Computed values

crystal  symmetry  method  result
NaMgIrO4  Imma  HSE06  sizes of the largest moments within atomic spheres (Ir) 0.88 μB; sizes of the largest moments within atomic spheres (O) 0.26 μB
trigonal CsTlHfBr6  P-31c, #163  r2SCAN+rVV10  electrons per atom (filled shells, Cs 5p) 6.0; band centre from the valence band top (filled shells, Cs 5p) -6.75 eV; electrons per atom (filled shells, Tl 6s) 2.0; band centre from the valence band top (filled shells, Tl 6s) -3.08 eV; electrons per atom (filled shells, Tl 6p) 0.7; electrons per atom (filled shells, Hf 5d) 2.5
monoclinic Ag2Hg3US6  C2/m, #12  r2SCAN+rVV10  energy above hull 113 meV/atom; cohesive energy 3.24 eV/atom; density 7.46 g/cm³; formation energy with spin-orbit coupling -0.496 eV/atom
triclinic GaAlBi  P-1, #2  r2SCAN  reflectance (450 nm) 74 %; reflectance (550 nm) 74 %; reflectance (633 nm) 75 %; reflectance (650 nm) 75 %
Lu3Mg2CrS8  R-3m  r2SCAN  hole mass (in the ab plane) 1.2 m_e; hole mass (along c) 2.8 m_e
orthorhombic Zr3CoAs2  Pnma, #62  r2SCAN  mean Bader charge (Zr) 1.34 e; mean Bader charge (Co) -0.88 e; mean Bader charge (As) -1.58 e
monoclinic Cs3NaPu2I9  C2/m, #12  r2SCAN+U  electrons per atom (filled shells, Cs 5p) 6.0; band centre from the Fermi level (filled shells, Cs 5p) -9.99 eV; electrons per atom (filled shells, Pu 6d) 1.8; electrons per atom (filled shells, Pu 5f) 5.6; band centre from the Fermi level (filled shells, Pu 5f) -1.35 eV; electrons per atom (filled shells, I 5p) 5.5
Ag6Ga5  C2/m  r2SCAN  colour CIELAB (L*) 92; colour CIELAB (a*) 0.00; colour CIELAB (b*) 1; colour CIELAB (C*) 1
orthorhombic Ce3TiO7  Cmcm, #63  r2SCAN+U  magnetisation 0.15 T; spin polarisation at Fermi level 100 %
orthorhombic Sr4MgAg3  Pmm2, #25  r2SCAN  field gradient Vzz (Mg) 0.93 ×10²¹ V/m²; field gradient's asymmetry (Mg) 0.38; quadrupole coupling size (Mg) 4.49 MHz; highest NQR line (Mg) 1.31 MHz
monoclinic YCoZn  C2/m, #12  r2SCAN  mean spins with what they induce (Co) 0.91 μB
Rh2Ga  P63/mmc  r2SCAN  wavelength (dip in reflectance) 690 nm; reflectance (dip in reflectance) 58 %
C13H15FO2  P-1  r2SCAN+rVV10  field gradient Vzz (F) 26.9 ×10²¹ V/m²; field gradient's asymmetry (F) 0.17
TiMn2As4  C2/m  r2SCAN  mean Bader charge (Ti) 1.47 e; mean Bader charge (Mn) 0.79 e; mean Bader charge (As) -0.76 e
PaOTe  P4/nmm  r2SCAN+rVV10  states at the Fermi level 0.47 per eV per atom
KH5  Imm2  r2SCAN + spin-orbit coupling  r2SCAN gap with the coupling 3.45 eV
orthorhombic RhZnGa2  Cmcm, #63  r2SCAN  nearest neighbours (Rh–Ga) 2.55 Å; nearest neighbours (Rh–Zn) 2.62 Å
Sr3NiP2  Pnma  r2SCAN+rVV10  nearest neighbours (Ni–P) 2.43 Å; nearest neighbours (Sr–Ni) 2.95 Å; nearest neighbours (Sr–P) 2.99 Å
monoclinic AgFe2S3  P2_1/c, #14  r2SCAN  energy of formation -0.50 eV/atom
monoclinic CaSn5Br12  C2/m, #12  r2SCAN+rVV10  volume 33.5 Å³/atom
tetragonal La2CoRuSi2  P-4m2, #115  r2SCAN  mean interband ε2 from 800 to 2500 nm 27
tetragonal KNaGdNbO5  P4/nmm, #129  r2SCAN  other spins edge below the valence band top 0.58 eV; other spins edge above the conduction band bottom 0.16 eV
CdMnO3  R-3  r2SCAN + spin-orbit coupling  magnetic anisotropy constant -0.064 MJ/m³; magnetic anisotropy energy -0.022 meV per magnetic atom; spin magnetisation 0.62 T
monoclinic Ag(BF4)2  C2/m, #12  HSE06  calculated band gap 2.74 eV